According to GGA-PBEsol, GeSn (#44) has a V/N of 28.6 Å³/atom.
According to GGA-PBE, Cl4CoLi2 (#65) (-1.5% equibiaxial strain in (001)) has a d_max from Co to its first coordination shell of 2.457 Å and a lattice strain perpendicular to the (001) planes of 0.683 %.
According to GGA-PBEsol, Ge2Ru2Th (#139) has a formation energy per atom of -0.71 eV/atom.
At the GGA-PBE level, CdZnO2 (R3m) (+1.5% biaxial strain in the (10-10) plane) shows a lowest optical phonon frequency at Γ (imaginary shown as negative) of 62.91 1/cm.
According to GGA-PBEsol, Hf2NbSi8Ti5 (#25) (+2.4% equibiaxial strain in (010)) has a V/N of 15.6 Å³/atom.
At the GGA-PBEsol level, TaW2 (P-3m1) shows a V/N of 16.2 Å³/atom.
At the HSE06 level, Mo2SeTe3 (#156) (-0.75% equibiaxial strain in (0001)) shows a computed minimum vertical band gap of 1.286 eV.
At the GGA-PBE level, Sr6SiGeO2 (Pmma) (Pmma order with 33% unlike pairs) shows a relative energy E_rel (reference: Imm2 ordering) of -0.054 meV per atom.
According to LDA, MoReTe4 (#8) has a near-Fermi-level density of states (DOS, window half-width ≈ 0.2 eV) of 0.425 states/eV per atom.
According to PET-OMat-S (machine-learned potential), CrO9W2 (#123) has a V/N of 14.0 Å³/atom.
At the vdW-DF-C09 level, FeCo7 (P4/mmm) (-1% uniaxial strain along [100]) shows a near-Fermi-level density of states (DOS, window half-width ≈ 0.2 eV) of 1.159 states/eV per atom, a spin polarization near the Fermi level of -57.86 % and a largest local magnetic moment (spin contribution) of 2.554 μB.
According to r2SCAN+rVV10, Ge2SSeSn2Te2 (#6) (+3% (001) biaxial strain, out-of-plane dimension fixed) has an average in-plane stress (tensile positive) of 1.985 GPa.